Calculated properties

r2SCAN on r2SCAN+rVV10 geometries predicts that a surface Hf atom (bonded to 6 O, and to F of the adsorbate; 1.0 Å below the adsorbate-free surface's top heavy atom; one of 3 alike) beside reacted NF3 (split into NO (with O from the slab, with no bond to the surface) and 3 × F (on Hf)) on bare, unpassivated ($\bar{1}$11) surface of the monoclinic polymorph of HfO$_{2}$ (coverage 0.76 per nm²) (remark: other products may be lower) has a Bader charge of Hf (ground state) of 2.69 e, a Bader charge of Hf (with the core hole, counting its charge) of 2.85 e and a range of the initial-state Hf 4f7/2 shifts over the like atoms (highest less lowest) of 0.35 eV.

r2SCAN-D4//PBE0-D3(BJ) predicts that the gas-phase reaction SiMe3(NEt2) + NH3 → SiMe3(NH2) + HNEt2 (remark: not checked against measurements; the barrier from the reactants' complex may be much higher) has an activation enthalpy at 298 K (one step, from separated reactants) of 128.6 kJ/mol.